{"compound": "KZnSb", "space_group": "P63/mmc, #194", "method": "hybrid DFT (HSE06)", "calculated band gap [eV]": 1.33}
{"compound": "Y15VO16(O2)8", "space_group": "Cm", "system": "(120) surface", "method": "DFT (r2SCAN)", "surface energy σ [J/m^2]": 0.96}
{"compound": "Zn5Te4Se", "space_group": "P3m1, #156", "method": "DFT (r2SCAN)", "enthalpy of formation [eV atom⁻¹]": -0.60}
{"compound": "La12Ni23Rh36Bi", "space_group": "P-6m2, #187", "method": "DFT (r2SCAN)", "enthalpy of formation [eV atom⁻¹]": -0.35}
{"compound": "Ag2C3Se3", "space_group": "P-1, #2", "method": "DFT (r2SCAN)", "magnetization M [Bohr magnetons per atom]": 0.00}
{"compound": "Ba2LaAg5S6", "space_group": "C2/m", "method": "r2SCAN+rVV10", "G-modulus [GPa]": 24, "elastic modulus (E) [GPa]": 63}
{"compound": "Be2Ge2As3P", "space_group": "C2, #5", "method": "an optimally tuned hybrid with spin-orbit coupling", "calculated band gap [eV]": 1.30}
{"compound": "Bi2OSe2", "space_group": "P4/nmm, #129", "method": "vdW-DF3-opt2", "enthalpy of formation [eV atom⁻¹]": -0.70}
{"compound": "Y4CuTe3", "space_group": "Cmmm, #65", "system": "(201) surface", "method": "r2SCAN+rVV10", "surface energy σ [J/m^2]": 0.68}
{"compound": "Mg3In2Se6", "space_group": "R-3m, #166", "method": "r2SCAN+rVV10", "V/N [Å^3/atom]": 24.6}
{"compound": "Zn4Al", "space_group": "R-3m, #166", "method": "DFT (r2SCAN)", "magnetization M [Bohr magnetons per atom]": 0.00}
{"compound": "Hg3Cd8WTe12", "space_group": "P1, #1", "system": "(111) surface", "method": "r2SCAN+rVV10", "surface energy σ [J/m^2]": 0.29}
{"compound": "Rb2GeSe3", "space_group": "C2/m", "system": "(11-1) surface", "method": "the study of adsorption in HSE06 (starting from r2SCAN+rVV10's structures)", "hybrid-DFT (HSE06) adsorption energy for *H [eV]": 1.03}
{"compound": "Ag2HgGeTe4", "space_group": "I-4, #82", "method": "the study of doping limits (r2SCAN, against HSE06's band edges)", "n-type dopability limit below the conduction-band minimum (CBM) [eV]": -0.019, "VBM-referenced Fermi energy at the hole-doping limit [eV]": -0.01}
{"compound": "CsCl-type TiCo", "method": "DFT (r2SCAN)", "V/N [Å^3/atom]": 13.3}
{"compound": "ZnCrP2O7", "space_group": "P-1, #2", "method": "r2SCAN+U", "enthalpy of formation [eV atom⁻¹]": -2.31}
{"compound": "Sr3Ta4O12", "space_group": "Im-3, #204", "system": "(310) surface", "method": "r2SCAN+rVV10", "surface energy σ [J/m^2]": 1.47}
{"compound": "aluminum monoselenide (AlSe)", "space_group": "R3m, #160", "method": "r2SCAN+rVV10", "enthalpy of formation [eV atom⁻¹]": -0.82}
{"compound": "cubic tricobalt tetroxide", "system": "neutral oxygen vacancy (V(O))", "method": "DFT (r2SCAN)", "vacancy-induced change in total magnetic moment [μB]": 0.00}
{"compound": "ZnGaAlO4", "space_group": "Imma, #74", "method": "HSE06 with spin-orbit coupling where it matters, at 300 K", "HSE06 electron DOS mass [m_0]": 0.32}
{"compound": "MgSn(BO3)2", "space_group": "R-3", "method": "DFT (r2SCAN)", "magnetization M [Bohr magnetons per atom]": 0.00}
{"compound": "Ca3Cu4", "space_group": "Immm, #71", "method": "DFT (r2SCAN)", "density ρ [g/cm^3]": 4.07, "E_compound − E_competing phases [meV atom⁻¹]": 23, "cohesive energy (E_coh) [eV atom⁻¹]": 3.20, "density of states at the Fermi level [per eV per atom]": 0.46}
{"compound": "Mg2Cd3In6", "space_group": "P-1", "system": "interstitial O", "method": "DFT (r2SCAN)", "O–host binding energy for a single guest atom [eV]": 3.64, "excess volume of the cell with one added O atom over the pristine cell [Å3]": 9.5, "M_tot(host cell + one O atom) − M_tot(host cell) [μB]": 0.00}
{"compound": "ZnGa2SiAs4", "space_group": "I-42m, #121", "system": "gap: HSE06, wavelength: 589, thickness: 500", "method": "r2SCAN with independent particles and HSE06's gap, where absorption reaches 1 per μm", "E(α = 1 μm⁻¹) [eV]": 1.78}
{"compound": "dihafnium silicide (Hf2Si)", "space_group": "I4/mcm, #140", "method": "RPBE", "remark": "+1.59 eV and +1.26 eV on other faces", "RPBE adsorption energy difference E_ads(H) − E_ads(Cl) [eV]": 1.39}
{"compound": "BaYAgSe3", "space_group": "Cmcm, #63", "method": "hybrid DFT (HSE06)", "calculated direct gap Eg^dir [eV]": 2.39, "calculated band gap including spin-orbit coupling [eV]": 2.00, "density ρ [g/cm^3]": 5.81, "E_compound − E_competing phases [meV atom⁻¹]": -16}
{"compound": "Pr2VSbO8", "space_group": "I-4m2", "method": "DFT (r2SCAN)", "incompressibility [GPa]": 122}
{"compound": "Mn3Ni5", "space_group": "Cmmm, #65", "system": "(110) surface", "method": "DFT (r2SCAN)", "surface energy σ [J/m^2]": 2.29}
{"compound": "HeV8C8", "space_group": "F-43m, #216", "system": "spin-paired calculation", "method": "DFT (r2SCAN)", "enthalpy of formation [eV atom⁻¹]": -0.12}
{"compound": "Mg15NiS16", "space_group": "I4/mmm", "system": "no spin", "method": "r2SCANh", "density ρ [g/cm^3]": 2.79}
{"compound": "thallium magnesium fluoride fluoroperovskite", "method": "hybrid DFT (HSE06)", "magnetization M [Bohr magnetons per atom]": 0.00}
{"compound": "RbNdTe4", "space_group": "P4/nbm, #125", "method": "r2SCAN+rVV10", "remark": "4f levels left out", "calculated band gap [eV]": 0.45}